Simulation summary

We ran r²SCAN on a bismuth-on-scandium substitution (Bi_Sc) in ScAl7N8 in Cm (ordered phase of the alloy) (remark: this charge state isn't settled) and found that its distance between Bi and its nearest neighbor N in the -2 charge state is 2.23 Å and its Bi displacement from the ideal lattice site, charge state -2 is 0.46 Å.